DFT results

AlB2Cr2 MAB phase by r2SCAN meta-GGA → share of sunlight that a flat surface absorbs 48 %, plasmonic quality −ε1/ε2 at 633 nm 0.00, reflectance at 633 nm 55 %, contrast of the reflectance between polarisations at 633 nm 14 points, ratio of the second-greatest to the greatest of the three principal plasma energies 0.53
LiPtBi2 [P-3m1] by r2SCAN meta-GGA → volume 23.3 Å³ per atom
ClLuS [Pbcn], temperature: 300 by Boltzmann equation in r2SCAN+D4 → mean lattice thermal conductivity at 300 K by the Boltzmann equation in r2SCAN 5.23 W/(m K), lattice thermal conductivity in its worst direction at 300 K by the Boltzmann equation in r2SCAN 0.31 W/(m K), ratio of the best direction's lattice thermal conductivity to the worst's at 300 K by the Boltzmann equation in r2SCAN 25.45, mean width of the phonons, as a share of their frequency, at 300 K by the Boltzmann equation in r2SCAN 2.0 %, share of the lattice thermal conductivity that is tunnelling between modes at 300 K by the Boltzmann equation in r2SCAN 7 %
LiCa2N (lithium calcium nitride) [P-3m1] by r2SCAN meta-GGA → density 1.70 g/cm³, cohesive energy 3.28 eV/atom, states at Fermi level 0.344 per eV per atom
BaTb2MgO5 [Pnma] by r2SCAN meta-GGA → volume 14.0 Å³ per atom
NaLiS (sodium lithium sulfide) [P4/nmm] by r2SCAN meta-GGA → formation energy -1.40 eV per atom
HfTiPt6 [P4/mmm] by DFT (PBEsol) → mean linear thermal expansion at 300 K in the full quasi-harmonic approximation by PBEsol 8.8 10⁻⁶/K, share of the other modes' expansion at 300 K that stiffening modes cancel, by PBEsol 0.0 %, mismatch with 8 × 10⁻⁶/K of the mean linear thermal expansion from 300 to 1000 K by PBEsol 0.6 10⁻⁶/K
Ho2CuSb4 [Amm2] by r2SCAN+rVV10 → density 7.84 g/cm³, energy above competing phases 291 meV/atom, states at Fermi level 0.48 per eV per atom
KCuAu2S2 (potassium copper gold sulfide) [P21/m] by DFT (PBEsol) → density 6.30 g/cm³
Ca-Ir-Al compound CaIrAl [Cmcm] by r2SCAN meta-GGA → magnetic moment 0.00 μB per atom
Zr2WO6F2 [Cmm2] by r2SCAN+rVV10 → density 5.77 g/cm³, energy above competing phases 37 meV/atom, cohesive energy 6.86 eV/atom
tetragonal bismuth oxyiodide [P4/nmm] by HSE06+D3 → computed least direct gap 2.59 eV, density 8.40 g/cm³, energy above competing phases -55 meV/atom; vs experiment: smallest direct gap 1.94 eV (298 K, optical absorption), density 7.92 g/cm³ (tetragonal, 298 K)
potassium aurate (KAuO2) [Pmmm], temperature: 300 by Boltzmann equation in r2SCAN → mean lattice thermal conductivity at 300 K by the Boltzmann equation in r2SCAN 11.60 W/(m K)
BaCaCl8 (barium calcium chloride) [C2/m] by r2SCAN+rVV10 → energy above competing phases 63 meV/atom
MnP-type palladium monogermanide, wavelength: 633, thickness: 10 by DFT (PBEsol) → least plasma energy over polarisations 4.46 eV, reflectance at 633 nm 55 %, plasmonic quality −ε1/ε2 at 633 nm 0.00, lightness L* 80, redness a* -1, yellowness b* 1
SrCaO2 (strontium calcium oxide) [I41/amd] by HSE06 hybrid DFT → computed least direct gap 5.01 eV, density 4.28 g/cm³, energy above competing phases 32 meV/atom